First-principles data

Within GFN1-xTB (tight binding), In3P2As [Pmm2] is found to have an elastic Debye temperature of 228.1 K. cubic ordered K0.5Rb0.5CdF3 [No. 225] was studied in GGA-PBEsol, where its elastic Debye temperature equals 295.6 K. Au2CuSn3 [C2/m] was studied in GGA-PBEsol, where its elastic Debye temperature equals 194.5 K. Within r²SCAN, monoclinic Sc3Y5As4P4 [No. 12] is found to have an elastic Debye temperature of 422.7 K.